Calculated properties

Q: What does r2SCAN give for the (130) surface of BiCY3 (Cmmm)?
A: The surface energy is 0.96 J/m^2.

Task: estimate the r2SCAN result for calcium fluoride (CaF2) (Pnma).
Answer: crystal density 3.52 g/cm^3, signed distance to the hull of all other phases (positive above) 35 meV/atom and cohesive energy 5.49 eV/atom
As measured, CaF2 (Fm-3m) has a density of 3.18 g/cm³ (natural) and a cohesive energy of 374 kcal/mol, or 5.41 eV per atom.

Task: estimate the r2SCAN result for tungsten aluminum boride (WAlB) (Cmcm).
Answer: mean atomic volume 11.5 A^3/atom

Task: estimate the r2SCAN result for RuRhGa2 (Fm-3m) (spin-orbit: if heavy).
Answer: ωln 16.7 meV and λep⟨(ħω)²⟩ in r²SCAN, including any correction for spin–orbit coupling 61 meV²

Q: What does r2SCAN give for chalcopyrite AlCuS2?
A: The r2SCAN electronic dielectric constant is 6.01.

Q: What does isotropic Eliashberg theory in PBEsol give for tantalum aluminum carbide (Ta2Al4C5) (R-3m)?
A: The isotropic Migdal–Eliashberg critical temperature is 3.4 K.

Q: What does r²SCAN+U give for the (110) surface of AsCrO4 (Pnma)?
A: The surface energy is 1.07 J/m^2.

Q: What does G₀W₀@r²SCAN give for scandium indium oxide (Sc2In4O9) (P-3c1)?
A: The calculated smallest direct gap from G₀W₀, neglecting the electron–hole interaction is 4.54 eV.

Task: estimate the phonons alone in r²SCAN, at 300 K result for yttrium iridium silicide (Y2Ir3Si) (R-3m).
Answer: electron λ_mfp (300 K, r2SCAN) 4.1 nm

Q: What does Boltzmann equation in the hybrid HSE06 give for iridium antimonide (IrSb2) (P21/c) (temperature: 600)?
A: The HSE06-BTE ⟨κl⟩ at 600 K is 10.51 W m⁻¹ K⁻¹, the smallest principal value of the HSE06 BTE lattice thermal conductivity tensor at 600 K is 9.17 W m⁻¹ K⁻¹, the highest-to-lowest directional ratio of lattice thermal conductivity κl at 600 K obtained by solving the BTE with HSE06 is 1.24, the mean relative phonon linewidth at 600 K (BTE, HSE06) is 0.50 % and the proportion of lattice thermal conductivity due to interband phonon tunnelling at 600 K (Boltzmann transport, HSE06) is 1.06 %.

Task: estimate the r2SCAN result for C40 Ge2Nb.
Answer: logarithmic average phonon frequency ω_log in r2SCAN 20.0 meV, London magnetic penetration depth of the defect-free crystal from r2SCAN 74 nm, r2SCAN superconducting coherence length in the clean limit 49 nm, relative width of the superconducting gap distribution on the Fermi surface (r2SCAN functional) 22 % and electron–phonon coupling constant times mean square phonon energy in r2SCAN 324 meV²

Task: estimate the Meep, on r²SCAN+U with the gap of HSE06 result for ferrous pseudobrookite (FeO5Ti2).
Answer: ER of the wire-grid polarizer (WGP) at 365 nm 1.9 dB and transmission of the wire grid at 365 nm 92 %